First-principles data

- Be2Li2GeS [P4mm, tetragonal], point defect V_Ge^{0}, 24-atom cell: DFT-HSE06 calculated HOMO-LUMO gap 0.000 eV
- Ga4AlAs5 [Imm2], neutral As vacancy (next to 2 Al and 2 Ga), 30-atom cell: DFT-PBEsol calculated HOMO-LUMO gap 0.000 eV